Simulation summary

Formula	Space group	System	Method	Remark	Result
rhombohedral samarium oxyfluoride	-	free carriers (electrons)	r2SCAN+SOC	-	Seebeck coefficient at 300 K and a carrier concentration of 1e+18 cm⁻³ -652 uV/K; Seebeck coefficient at 300 K and a carrier concentration of 1e+19 cm⁻³ -454 uV/K; Seebeck coefficient at 300 K and a carrier concentration of 1e+20 cm⁻³ -256 uV/K; Seebeck coefficient at 300 K and a carrier concentration of 1e+21 cm⁻³ -72 uV/K
moganite (SiO2)	C2/c	electrons	r2SCAN+SOC	-	Seebeck coefficient at 300 K and a carrier concentration of 1e+18 cm⁻³ -404 uV/K; Seebeck coefficient at 300 K and a carrier concentration of 1e+19 cm⁻³ -213 uV/K; Seebeck coefficient at 300 K and a carrier concentration of 1e+20 cm⁻³ -69 uV/K
tetragonal MgAg2SiS4	I-42m, no. 121	mobile holes (h⁺)	HSE06+SOC	-	Seebeck coefficient at 300 K and a carrier concentration of 1e+18 cm⁻³ 610 uV/K; Seebeck coefficient at 300 K and a carrier concentration of 1e+19 cm⁻³ 411 uV/K; Seebeck coefficient at 300 K and a carrier concentration of 1e+20 cm⁻³ 216 uV/K; Seebeck coefficient at 300 K and a carrier concentration of 1e+21 cm⁻³ 82 uV/K
stannite copper cadmium germanium selenide	-	free carriers (electrons)	r2SCAN+SOC	The undoped crystal's own electrons and holes change the coefficient by 10 μV/K or more up to 10¹⁸ per cm³ at 600 K and up to 10¹⁹ at 900 K, and the second set's often at heavier doping and lower temperature too. Those values hang on the gap, and on giving electrons and holes the same relaxation time. r2SCAN usually makes a gap too narrow. HSE06 gives these bands a gap of 0.82 eV	Seebeck coefficient at 300 K and a carrier concentration of 1e+18 cm⁻³ -118 uV/K; Seebeck coefficient at 300 K and a carrier concentration of 1e+19 cm⁻³ -51 uV/K
rhombohedral TmCsS2	R-3m, no. 166	mobile holes (h⁺)	r2SCAN+SOC	-	Seebeck coefficient at 300 K and a carrier concentration of 1e+18 cm⁻³ 522 uV/K; Seebeck coefficient at 300 K and a carrier concentration of 1e+19 cm⁻³ 330 uV/K; Seebeck coefficient at 300 K and a carrier concentration of 1e+20 cm⁻³ 166 uV/K; Seebeck coefficient at 300 K and a carrier concentration of 1e+21 cm⁻³ 62 uV/K
GeS2	P42/nmc	electrons	r2SCAN+SOC	-	Seebeck coefficient at 300 K and a carrier concentration of 1e+18 cm⁻³ -316 uV/K; Seebeck coefficient at 300 K and a carrier concentration of 1e+19 cm⁻³ -139 uV/K; Seebeck coefficient at 300 K and a carrier concentration of 1e+20 cm⁻³ -54 uV/K; Seebeck coefficient at 300 K and a carrier concentration of 1e+21 cm⁻³ -56 uV/K
K2NaTlF6	Fm-3m	holes	HSE06+SOC	The holes are so heavy that they may hop rather than move in bands, which the calculation assumes	Seebeck coefficient at 300 K and a carrier concentration of 1e+18 cm⁻³ 860 uV/K; Seebeck coefficient at 300 K and a carrier concentration of 1e+19 cm⁻³ 662 uV/K; Seebeck coefficient at 300 K and a carrier concentration of 1e+20 cm⁻³ 464 uV/K; Seebeck coefficient at 300 K and a carrier concentration of 1e+21 cm⁻³ 265 uV/K
CdZn2O3	Cc	holes	HSE06+SOC	-	Seebeck coefficient at 300 K and a carrier concentration of 1e+18 cm⁻³ 661 uV/K; Seebeck coefficient at 300 K and a carrier concentration of 1e+19 cm⁻³ 464 uV/K; Seebeck coefficient at 300 K and a carrier concentration of 1e+20 cm⁻³ 274 uV/K; Seebeck coefficient at 300 K and a carrier concentration of 1e+21 cm⁻³ 107 uV/K